Computed values

Task: estimate the r2SCAN+rVV10 result for a surface Ir atom (bonded to 9 Ir, and to C and Al of the adsorbate; 0.2 Å above the adsorbate-free surface's top heavy atom) beside intact adsorbed AlMe2Cl on bare Ir(111) (coverage 0.98 per nm²) (remark: partly dissociated, with a bond stretched by over 18%).
Answer: shortest Ir–Ir bond length 2.70 Å, max. Ir-Ir bond distance 2.84 Å, bond length between surface Ir and adsorbate C 2.17 Å and bond length between surface Ir and adsorbate Al 2.56 Å